Relaxed structures from a DFT study of O on P's site at the In core of the 30° Shockley partial in InP (F-43m)

They can include metastable forms and reference structures, such as a clean host or a free molecule. Learned potentials proposed many of the starting structures, and made any amorphous part.

The defect in the dipole's cell (In288OP287, charge -1), relaxed in r2SCAN:
576
Lattice="22.3452 -20.4671 0.9988 21.172 20.4671 -0.9253 0 0 16.707" pbc="T T T"
P 13.006 9.794 -0.407
P 27.518 9.77 -0.252
In 15.434 10.637 -0.275
In 29.914 10.635 -0.339
P 15.465 13.2 -0.251
P 17.897 6.389 -0.226
P 25.149 6.371 -0.19
In 20.318 7.227 -0.19
In 27.558 7.213 -0.246
P 20.286 9.782 -0.205
In 22.701 10.627 -0.2
P 22.7 13.184 -0.161
In 17.89 14.047 -0.172
In 25.106 14.032 -0.196
In 25.232 3.815 -0.131
P 17.96 16.604 -0.079
P 25.129 16.589 -0.112
In 20.384 17.47 -0.055
In 15.86 0.443 0.035
In 22.945 0.414 0.024
P 13.522 -0.479 0.14
In 28.001 -2.976 0.234
In 13.549 -3.036 0.294
P 32.969 -3.731 0.36
In 11.178 -6.57 0.486
In 32.947 -6.311 0.48
P 11.227 -4.053 0.496
P 8.74 -7.289 0.623
In 6.346 -3.009 0.742
In 35.386 -2.864 0.839
P 6.391 -0.444 0.876
In 4.056 0.469 0.996
P 42.954 -0.438 1.1
In 40.558 0.428 1.164
P 4.402 3.004 1.247
P 35.548 -0.307 1.254
In 6.855 3.834 1.307
P 6.92 6.391 1.421
In 35.657 3.807 1.497
P 9.975 -0.638 1.637
P 35.925 6.378 1.557
In 9.359 7.21 1.617
P 11.893 2.923 1.719
In 31.158 7.284 1.704
P 31.134 9.829 1.735
In 11.795 10.68 1.662
O 33.503 3.177 1.751
In 14.304 3.827 1.845
P 14.245 6.385 1.764
P 28.772 6.38 1.833
P 16.654 9.79 1.824
In 26.316 10.622 1.843
In 28.841 3.817 1.896
P 21.529 6.376 1.906
In 16.671 7.231 1.853
In 23.942 7.22 1.898
P 23.907 9.777 1.886
In 19.076 10.634 1.882
P 19.091 13.192 1.919
P 26.307 13.18 1.879
In 21.507 14.045 1.937
P 31.342 -0.383 1.975
P 19.189 2.977 1.955
P 26.439 2.969 1.962
In 21.604 3.821 1.971
P 21.564 16.603 2.03
In 23.975 17.467 2.003
P 24.178 -0.442 2.11
In 12.245 0.411 2.144
In 19.35 0.427 2.134
In 26.579 0.415 2.072
P 16.949 -0.426 2.185
P 19.51 -17.481 2.299
In 21.919 -16.62 2.251
P 21.999 -14.062 2.335
In 24.415 -13.21 2.341
In 21.992 -6.397 2.339
P 21.93 -3.84 2.262
In 17.103 -2.98 2.299
In 24.344 -2.994 2.269
In 33.514 0.94 2.332
In 17.159 -13.23 2.395
P 17.188 -10.664 2.426
P 24.445 -10.649 2.371
In 19.595 -9.806 2.375
In 26.866 -9.8 2.415
P 19.58 -7.246 2.358
P 26.865 -7.238 2.383
In 14.754 -6.406 2.448
P 14.71 -3.848 2.409
P 29.255 -3.81 2.352
In 31.677 -2.897 2.386
In 29.287 -6.373 2.456
In 9.963 -3.105 2.48
P 31.727 -10.681 2.56
In 12.377 -9.821 2.568
P 12.358 -7.269 2.611
P 34.163 -7.211 2.595
In 7.536 -6.442 2.72
In 36.592 -6.374 2.817
P 7.56 -3.888 2.779
In 7.822 0.43 2.806
P 36.643 -3.809 2.899
In 39.095 -2.997 3.011
P 2.968 -0.439 3.103
P 39.342 -0.447 3.227
In 0.578 0.436 3.16
In 36.949 0.392 3.321
P 8.134 2.93 3.379
P 37.001 2.975 3.52
In 10.592 3.727 3.747
In 32.472 3.898 3.652
P 10.585 6.312 3.728
In 34.771 7.265 3.655
P 32.366 6.448 3.761
In 13.002 7.217 3.834
P 13.006 9.792 3.77
In 29.931 10.649 3.837
P 30.083 2.967 3.948
In 27.565 7.23 3.92
P 27.528 9.788 3.923
In 15.43 10.648 3.899
P 15.45 13.213 3.919
P 15.529 2.972 3.971
In 17.958 3.818 4.029
In 25.23 3.82 4.044
P 17.891 6.376 3.953
P 25.158 6.377 3.983
In 20.312 7.222 3.99
P 20.289 9.78 3.971
In 22.704 10.631 3.978
P 22.716 13.191 4.014
In 17.878 14.047 4.007
In 25.126 14.048 3.982
In 30.126 0.395 4.083
P 22.824 2.971 4.067
P 17.937 16.605 4.105
P 25.19 16.611 4.063
In 20.359 17.467 4.125
P 27.74 -0.45 4.194
P 20.586 -0.437 4.208
In 15.662 0.426 4.236
In 22.981 0.419 4.19
P 23.12 -17.474 4.335
In 25.541 -16.613 4.341
In 20.722 -2.989 4.345
In 18.245 -16.632 4.37
P 25.624 -14.055 4.433
In 20.781 -13.215 4.426
P 23.209 -7.244 4.434
In 18.378 -6.396 4.448
P 18.319 -3.841 4.38
P 25.569 -3.845 4.376
In 27.99 -2.991 4.414
P 13.222 -0.435 4.369
P 18.372 -14.07 4.469
In 28.049 -13.208 4.5
P 20.808 -10.653 4.461
P 28.09 -10.644 4.515
In 16 -9.804 4.523
In 23.222 -9.803 4.455
P 15.976 -7.25 4.518
In 25.629 -6.401 4.46
P 32.99 -3.725 4.534
In 13.477 -2.987 4.476
P 13.601 -10.659 4.622
In 30.517 -9.791 4.627
P 30.532 -7.217 4.564
In 11.115 -6.362 4.673
In 32.951 -6.307 4.653
P 11.059 -3.769 4.69
P 8.735 -7.263 4.8
In 6.434 -3.002 4.91
In 35.45 -2.968 5.015
P 6.735 -0.441 4.999
In 4.289 0.427 5.137
In 33.592 0.712 5.147
P 42.866 -0.439 5.287
In 40.473 0.433 5.361
P 4.439 2.982 5.411
P 35.815 -0.464 5.455
In 6.879 3.816 5.464
P 6.931 6.38 5.583
In 35.951 3.903 5.677
P 35.976 6.452 5.739
P 33.556 3.156 5.847
In 9.363 7.209 5.785
In 11.794 10.679 5.837
P 11.843 2.888 5.927
P 14.232 6.363 5.945
In 31.164 7.252 5.876
P 31.138 9.807 5.905
In 14.275 3.797 6.035
In 28.851 3.825 6.021
P 28.769 6.382 5.999
In 16.66 7.22 6.027
P 16.649 9.782 5.994
In 26.316 10.614 6.021
P 19.197 2.976 6.129
P 26.443 2.971 6.13
In 21.611 3.82 6.148
P 21.533 6.375 6.082
In 23.946 7.217 6.072
P 23.907 9.774 6.063
In 19.073 10.628 6.056
P 19.094 13.187 6.088
P 26.301 13.17 6.062
In 21.509 14.043 6.107
P 31.475 -0.372 6.162
P 21.571 16.603 6.191
In 23.981 17.476 6.159
P 16.97 -0.436 6.282
P 24.158 -0.444 6.302
In 19.366 0.426 6.269
In 26.549 0.418 6.27
P 19.473 -17.475 6.449
In 21.893 -16.619 6.42
P 21.928 -3.838 6.448
In 24.342 -2.994 6.449
P 21.991 -14.06 6.509
In 24.406 -13.202 6.518
P 24.444 -10.643 6.546
P 19.583 -7.236 6.542
In 21.995 -6.393 6.519
P 14.71 -3.858 6.535
P 29.265 -3.809 6.526
In 17.102 -2.989 6.455
In 17.203 -13.186 6.573
P 17.203 -10.632 6.611
In 19.611 -9.792 6.555
In 26.867 -9.796 6.595
P 26.868 -7.234 6.56
In 14.758 -6.414 6.605
In 29.293 -6.373 6.634
In 31.689 -2.897 6.561
In 12.101 0.402 6.564
P 31.728 -10.683 6.733
In 12.375 -9.831 6.702
P 12.36 -7.28 6.699
P 34.16 -7.214 6.771
In 7.531 -6.457 6.911
In 9.927 -3.103 6.918
In 36.593 -6.395 7.012
P 7.529 -3.909 7.001
P 36.644 -3.838 7.121
In 39.083 -2.992 7.204
P 2.998 -0.427 7.189
In 7.68 0.446 7.232
In 0.6 0.437 7.273
P 39.292 -0.439 7.451
In 36.897 0.456 7.586
P 8.087 2.965 7.58
P 9.932 -0.629 7.742
P 37.092 3.009 7.757
In 34.765 7.282 7.843
In 10.559 3.746 7.943
P 10.574 6.325 7.906
P 13.005 9.793 7.946
In 32.373 3.914 7.967
P 32.356 6.463 7.97
In 12.996 7.22 8.011
In 29.922 10.62 8.009
P 15.56 2.977 8.145
P 30.01 3.002 8.137
P 17.898 6.39 8.128
In 27.564 7.209 8.102
P 20.287 9.782 8.148
P 27.522 9.766 8.101
In 15.435 10.634 8.077
P 15.465 13.195 8.1
In 30.191 0.456 8.205
P 22.826 2.967 8.247
In 17.975 3.837 8.201
In 25.237 3.814 8.221
P 25.154 6.369 8.162
In 20.32 7.226 8.166
In 22.703 10.625 8.155
P 22.7 13.183 8.193
In 17.89 14.043 8.18
In 25.107 14.03 8.16
P 25.129 16.587 8.242
P 27.794 -0.432 8.342
P 17.964 16.6 8.273
In 20.387 17.469 8.298
P 20.54 -0.431 8.393
In 15.86 0.443 8.389
In 22.947 0.414 8.377
P 23.123 -17.473 8.492
In 25.549 -16.617 8.497
In 20.704 -2.984 8.522
P 13.522 -0.479 8.494
In 18.322 -16.62 8.576
P 25.627 -14.059 8.598
In 20.795 -13.206 8.608
P 20.818 -10.647 8.639
In 23.231 -9.798 8.635
P 23.217 -7.24 8.611
In 18.364 -6.389 8.627
In 25.635 -6.394 8.636
P 18.297 -3.832 8.559
P 25.58 -3.837 8.55
In 13.548 -3.036 8.648
In 28.001 -2.977 8.585
P 18.389 -14.059 8.651
In 28.056 -13.223 8.667
P 28.09 -10.657 8.689
In 15.986 -9.794 8.705
P 15.957 -7.237 8.701
P 30.529 -7.227 8.742
P 32.975 -3.738 8.716
P 13.577 -10.627 8.802
In 30.516 -9.8 8.803
In 11.178 -6.572 8.839
In 32.948 -6.318 8.833
P 11.226 -4.054 8.85
P 8.743 -7.3 8.975
In 6.347 -3.011 9.097
In 35.414 -2.922 9.198
P 6.392 -0.446 9.229
In 4.057 0.467 9.347
P 42.953 -0.44 9.449
In 40.557 0.425 9.511
P 35.611 -0.39 9.625
P 4.4 3.003 9.598
In 6.854 3.832 9.66
P 6.919 6.39 9.774
In 35.922 3.886 9.872
P 35.97 6.438 9.914
P 9.974 -0.639 9.988
In 9.358 7.207 9.97
In 11.794 10.675 10.016
P 11.892 2.922 10.073
P 33.519 3.138 10.07
P 14.245 6.385 10.117
In 31.156 7.277 10.074
P 31.136 9.824 10.093
In 14.304 3.827 10.199
P 28.772 6.379 10.19
In 16.671 7.231 10.206
P 16.654 9.79 10.178
P 23.91 9.774 10.24
In 19.075 10.633 10.235
In 26.321 10.617 10.198
P 26.309 13.175 10.232
P 31.269 -0.451 10.332
P 19.195 2.978 10.31
P 26.441 2.967 10.319
In 21.613 3.82 10.329
In 28.843 3.819 10.258
P 21.534 6.375 10.261
In 23.949 7.217 10.253
P 19.091 13.192 10.273
In 21.506 14.044 10.29
In 26.584 0.414 10.425
P 21.565 16.602 10.384
In 23.976 17.466 10.357
P 16.95 -0.425 10.539
P 24.181 -0.441 10.463
In 12.243 0.411 10.498
In 19.352 0.428 10.488
P 19.523 -17.483 10.646
In 21.93 -16.622 10.601
P 21.931 -3.836 10.615
In 24.345 -2.992 10.622
P 22.001 -14.062 10.688
In 24.417 -13.212 10.694
P 24.443 -10.652 10.725
In 19.61 -9.794 10.729
P 19.585 -7.237 10.711
P 26.856 -7.248 10.737
In 21.996 -6.392 10.692
P 29.234 -3.838 10.706
In 17.103 -2.98 10.652
In 31.654 -2.949 10.743
In 33.508 0.669 10.697
In 17.2 -13.194 10.751
P 17.202 -10.638 10.78
In 26.864 -9.807 10.769
In 14.753 -6.405 10.802
In 29.279 -6.394 10.811
P 14.71 -3.847 10.762
In 9.962 -3.104 10.833
P 31.726 -10.684 10.913
In 12.378 -9.823 10.924
P 34.162 -7.217 10.949
P 12.358 -7.271 10.965
In 7.54 -6.45 11.074
P 7.561 -3.895 11.133
In 36.597 -6.397 11.177
In 7.824 0.428 11.16
P 36.656 -3.839 11.266
In 39.103 -3.008 11.368
P 2.969 -0.44 11.454
In 0.578 0.435 11.511
P 39.368 -0.46 11.584
In 36.978 0.375 11.692
P 8.132 2.93 11.732
P 37.097 2.958 11.921
In 34.778 7.262 12.026
In 10.591 3.726 12.1
P 10.583 6.311 12.081
P 13.005 9.79 12.125
In 32.399 3.968 12.228
P 32.354 6.499 12.169
In 13 7.216 12.187
In 29.937 10.638 12.202
P 15.53 2.972 12.325
P 30.05 2.96 12.338
P 17.891 6.376 12.306
P 25.164 6.374 12.341
In 20.313 7.222 12.342
In 27.572 7.224 12.285
P 20.289 9.78 12.325
P 27.532 9.782 12.28
In 15.43 10.643 12.256
In 22.705 10.63 12.33
P 15.452 13.207 12.284
In 25.127 14.047 12.334
P 22.837 2.972 12.426
In 17.959 3.819 12.381
In 25.25 3.816 12.413
P 22.716 13.191 12.368
In 17.879 14.044 12.363
P 25.191 16.61 12.416
In 22.985 0.42 12.544
In 30.129 0.382 12.464
P 17.939 16.601 12.466
In 20.36 17.465 12.48
P 27.736 -0.454 12.551
P 20.589 -0.435 12.562
In 15.661 0.426 12.59
P 23.121 -17.475 12.691
In 18.314 -16.631 12.749
In 25.543 -16.614 12.695
P 18.32 -3.839 12.733
P 25.564 -3.847 12.729
In 20.723 -2.988 12.699
P 13.221 -0.435 12.723
P 18.386 -14.067 12.827
P 25.624 -14.056 12.788
In 20.792 -13.211 12.784
P 20.812 -10.65 12.815
In 23.225 -9.802 12.81
P 23.207 -7.244 12.788
In 18.379 -6.395 12.803
In 25.627 -6.403 12.814
In 13.476 -2.987 12.83
In 27.984 -2.996 12.77
In 28.049 -13.21 12.855
P 28.089 -10.647 12.87
In 16.002 -9.801 12.881
P 15.977 -7.248 12.873
P 30.532 -7.222 12.919
P 32.99 -3.73 12.89
P 13.604 -10.659 12.978
In 30.517 -9.795 12.982
In 11.114 -6.362 13.027
In 32.952 -6.311 13.009
P 11.058 -3.769 13.044
P 8.737 -7.27 13.157
In 6.434 -3.002 13.261
In 35.458 -2.972 13.368
P 6.735 -0.441 13.353
In 4.288 0.427 13.49
In 33.603 0.656 13.499
P 42.877 -0.442 13.643
In 40.486 0.431 13.719
P 35.847 -0.477 13.826
P 4.439 2.982 13.766
In 6.879 3.816 13.818
P 6.931 6.38 13.938
In 35.95 3.88 14.033
P 35.974 6.434 14.102
In 9.362 7.209 14.139
In 11.794 10.68 14.192
P 11.841 2.887 14.28
P 33.575 3.082 14.31
P 14.231 6.362 14.299
In 31.167 7.251 14.296
P 31.139 9.807 14.283
In 14.274 3.796 14.387
In 28.888 3.82 14.439
P 21.532 6.375 14.435
P 28.772 6.378 14.371
In 16.659 7.219 14.381
In 23.946 7.218 14.425
P 16.649 9.781 14.351
P 23.905 9.774 14.416
In 19.072 10.627 14.41
In 26.315 10.615 14.374
P 19.094 13.186 14.445
P 26.3 13.171 14.415
P 31.472 -0.384 14.538
P 19.197 2.976 14.482
P 26.468 2.974 14.508
In 21.612 3.82 14.5
In 21.509 14.043 14.461
P 21.571 16.602 14.547
In 23.982 17.476 14.513
P 16.97 -0.436 14.635
In 19.366 0.426 14.622
In 26.551 0.419 14.628
P 24.159 -0.443 14.657
P 19.493 -17.48 14.838
In 21.905 -16.619 14.785
P 21.927 -3.838 14.802
In 17.103 -2.989 14.809
In 24.341 -2.994 14.804
P 21.993 -14.06 14.868
In 17.199 -13.195 14.928
In 24.407 -13.202 14.873
P 24.443 -10.643 14.902
In 19.609 -9.795 14.91
In 26.866 -9.798 14.95
P 19.582 -7.238 14.896
P 26.865 -7.237 14.914
In 21.994 -6.394 14.874
P 14.711 -3.858 14.889
P 29.257 -3.816 14.879
In 31.678 -2.905 14.915
In 12.1 0.402 14.919
P 17.202 -10.639 14.965
In 14.758 -6.414 14.96
In 29.289 -6.377 14.987
P 31.728 -10.683 15.088
In 12.375 -9.83 15.058
P 12.36 -7.279 15.053
P 34.16 -7.213 15.128
In 7.53 -6.456 15.261
In 9.926 -3.102 15.272
In 36.591 -6.387 15.373
P 7.528 -3.907 15.354
P 36.635 -3.828 15.489
P 3 -0.428 15.544
In 39.077 -2.99 15.559
In 0.603 0.437 15.631
In 7.679 0.447 15.586
P 39.306 -0.439 15.81
In 36.918 0.465 15.944
P 8.088 2.966 15.935
P 9.93 -0.629 16.1
P 37.048 3.01 16.143
In 34.758 7.283 16.203
In 10.559 3.746 16.296
P 10.574 6.326 16.26
P 32.382 6.389 16.36
In 12.996 7.221 16.364
P 15.558 2.977 16.497
P 30.104 3.001 16.544
In 30.187 0.449 16.576
P 22.822 2.967 16.601
In 17.973 3.837 16.552
In 32.54 3.812 16.558
P 20.539 -0.432 16.747
P 27.793 -0.432 16.7
P 23.128 -17.475 16.857
In 18.287 -16.624 16.947
In 25.552 -16.616 16.854
P 18.297 -3.833 16.913
P 25.58 -3.836 16.905
In 20.704 -2.985 16.877
P 18.38 -14.065 17.008
P 25.628 -14.058 16.953
In 20.787 -13.21 16.965
In 28.056 -13.221 17.021
P 20.814 -10.65 16.994
P 28.091 -10.655 17.044
In 23.227 -9.799 16.989
P 23.216 -7.241 16.965
In 18.364 -6.391 16.982
In 25.635 -6.393 16.991
In 15.986 -9.799 17.06
P 15.956 -7.24 17.054
P 30.529 -7.223 17.096
P 13.576 -10.629 17.155
In 30.516 -9.797 17.157
